DFT results

compound	symmetry	case	functional	remark	result
4H-carborundum	-	C(i)–Al(Si), 4H polytype, charge 0, Cs symmetry, local vibrational mode: the highest of 2, mainly a stretch of C-C	HSE06 at r²SCAN's lattice	-	harmonic vibrational frequency 1847 1/cm
copper (Cu)	No. 225	relaxed [111] tensile loading at a fixed hydrostatic pressure of 4 GPa, with the pressurized crystal as the stress and strain reference	PBEsol	past the first instability in r2SCAN	true stress in tension at 27.5% strain 29.2 GPa; true stress in tension at 30% strain 28.5 GPa
reaction Ta(N(CH3)2)2* → Ta(CH3NCH2)(N(CH3)2)* + H* on N-terminated ε-TaN(10-11)	-	-	r²SCAN+rVV10//rev-vdW-DF2	this method puts whole depositions too far uphill	reaction energy for separately adsorbed reactants and products -0.99 eV
the gas-phase dissociation SeHBr → SeBr + H	-	-	PBE0-D3(BJ)//ωB97X-D3(BJ)	not checked against measurements	bond dissociation energy (BDE) at 0 K 2.89 eV
zircon-type hafnium(IV) silicate	-	H(i)–V(O), lowest-energy configuration for each charge state	r2SCAN	the supercell may bias an open shell's anisotropy; not checked against measurements	formation energy shift per percent of tensile biaxial (001) strain, q = -2, at EF = EV 38 meV/%; minimum ∂E_form/∂ε over orientations, uniaxial tension along [100] with lateral relaxation, charge state -2, Fermi level at Ev -24 meV/%; strain coefficient of the formation energy (tension positive) for uniaxial loading along [100] with free lateral relaxation, most positive over orientations, charge -2, Fermi level at EV 60 meV/%
a 6-atom Cu cluster on α-cristobalite SiO2(101) with 4.9 Si-H per nm²	-	lowest form found, unreacted with the surface	r²SCAN+rVV10	this method missed its lab check; rests on an intact structure that is metastable against reacting with the surface; the program warned about an electronic state	ΔE for detaching one adatom to infinite separation on the surface 3.06 eV
one N atom replacing one O atom in amorphous In-Ga-Zn oxide (In:Ga:Zn atomic ratio 2:1:2)	-	charge -1, as a nitride ion, with N bonded to Ga at 1.82 Å, Zn at 1.94 Å, In at 2.08 Å	r2SCAN	a learned potential made the glass	highest local vibrational mode frequency of the defect (harmonic, frozen host) 715 1/cm; AIM charge q(N) of that atom -1.53 e
bare TiN(100) slab	-	reaction [C5H4N]* + MoO2Cl2 → Cl* + [C5H4N]MoO2Cl* at a full inhibitor layer of pyridine (bound by pyridine → C5H4N* + ½ H2; 4.5 per nm²), lateral cell area: 1.78 nm²	r²SCAN+rVV10	not checked against measurements	E(adsorbed products) − E(separated reactants) 0.30 eV
the reaction C6H6* + O* → cyclo[CCHCHCHCHCH]* + OH* on Ir(111)	-	-	harmonic transition-state theory on r²SCAN+rVV10//rev-vdW-DF2	the same calculation in rev-vdW-DF2 missed its lab check on barriers	log10 k_fwd (s⁻¹ per site, unit coverages) at 200 °C -5.5; log10 k_fwd (s⁻¹ per site, unit coverages) at 300 °C -2.2; log10 k_fwd (s⁻¹ per site, unit coverages) at 400 °C 0.2; log10 of the reverse rate coefficient in s⁻¹ per surface site at 300 °C, for unit coverages of the reacting species 3.8
the reaction CCHCHCC* → CCHCHC* + C* on Ru(0001)	-	-	r²SCAN+rVV10//rev-vdW-DF2	the same calculation in rev-vdW-DF2 missed its lab check	activation energy from the adsorbed reactant 1.14 eV
clean Mo(110)	-	reaction MoO2Cl2 → MoO2Cl* + Cl* at a full inhibitor layer of methanesulfonic acid (bound by MeSO3H → CH3SO3* + ½ H2; 5.9 per nm²), less one molecule per cell,, 1.54 nm² supercell, gas pressure 10 Pa	transition-state theory on r²SCAN+rVV10	not checked against measurements; its electronic state is in doubt; the inhibitors move aside, over an unknown barrier; the product can fall back, so it assumes a further step that takes 1 s; the reference layer relaxed to a lower form; with estimated vibrations	log10 of the net turnover frequency in s⁻¹ at 250 °C, neglecting competing reactions -7.1; log10 of the net turnover frequency in s⁻¹ at 400 °C, neglecting competing reactions -8.7; log10 of the net turnover frequency in s⁻¹ at 550 °C, neglecting competing reactions -9.7
gas-phase reaction AlH2(CH3O) → AlH3 + HCHO	-	-	r²SCAN-D4//PBE0-D3(BJ)	the same calculation in ωB97M-V missed its lab check on main-group barriers; the saddle lies below the separated products	single-step activation enthalpy at 298 K 176.7 kJ mol⁻¹